{"compound": "Ru(CH2CHCHCH2)(PhEt) adsorbed on Ru(10-15) precovered with 5.9 CO per nm²", "system": "1.69 nm² cell, PhEt: ethylbenzene", "method": "rev-vdW-DF2", "remark": "an adsorbed state may be short-lived", "d_min(Ru_ads-Ru_surf) [Å]": 2.65, "nearest-neighbour C_ads–Ru_surf distance [Å]": 2.13, "nearest-neighbour H_ads–Ru_surf distance [Å]": 1.96, "maximum C–C bond distance in the adsorbate [Å]": 1.54, "max. Ru-C bond length (adsorbate) [Å]": 2.51, "r(C–H) within the adsorbate [Å]": 1.14}